Calculations on a surface O atom (bonded to Hf, and to C of the adsorbate; accepting an H bond from O; 0.2 Å above the adsorbate-free surface's top heavy atom) beside reacted hexafluorobutadiene (split into F (on Hf) and C4F5 (on O)) on hydroxylated monoclinic HfO2(-111), with 2.3 terminal OH, 2.3 bridging OH and 2.3 H2O per nm² (coverage 0.76 per nm²) with PBEsol ΔSCF on r2SCAN+rVV10 geometries (remark: its lab check passed, but had no case like this; other products may be lower) yield an O 1s binding energy (referenced to the vacuum level of the adsorbate-free surface, calibrated to one measured line) of 536.76 eV and a ΔBE(O 1s) vs. the substrate peak of 1.87 eV.
With PBEsol ΔSCF on r2SCAN+rVV10 geometries, we obtain for a surface O atom (bonded to 2 Al, and to Al of the adsorbate; level with the adsorbate-free surface's top heavy atom; one of 2 alike) beside the adsorbed product of the step O-H* + O-AlEt2* → (O)2AlEt* + C2H6 (earlier: AlEt3 monomer binds at O-H and loses Et as C2H6) on hydroxylated α-Al2O3(0001), with 15.3 bridging OH per nm² (coverage 0.73 per nm²) (remark: its lab check passed, but had no case like this; the product may have lower forms) an O 1s binding energy (referenced to the vacuum level of the adsorbate-free surface, calibrated to one measured line) of 534.16 eV and a ΔBE(O 1s) vs. the substrate peak of -0.18 eV.
Calculations on a surface O atom (bonded to Si, and to Sn of the adsorbate; 0.4 Å below the adsorbate-free surface's top heavy atom) beside the adsorbed product of the step O-H* + Sn(tBu)(NMe2)3 → O-Sn(tBu)(NMe2)2* + HNMe2 on α-cristobalite SiO₂(101) with 4.9 Q³ silanols/nm² (0.61 nm⁻² coverage) with HSE06 ΔSCF on r2SCAN+rVV10 geometries (remark: its lab check passed, but had no case like this; the product may have lower forms) yield an O 1s binding energy (referenced to the vacuum level of the adsorbate-free surface, calibrated to one measured line) of 536.75 eV and a ΔBE(O 1s) vs. the substrate peak of -1.20 eV.
Calculations on an O atom (bonded to C; one of 5 alike) of intact adsorbed W(CO)6 on hydroxylated monoclinic ZrO₂(1̄11) surface (4.5 bridging OH/nm²) (0.75 nm⁻² coverage) with PBEsol ΔSCF on r2SCAN+rVV10 geometries (remark: its lab check passed, but had no case like this) yield an O 1s binding energy (referenced to the vacuum level of the adsorbate-free surface, calibrated to one measured line) of 538.97 eV and a ΔBE(O 1s) vs. the substrate peak of 4.14 eV.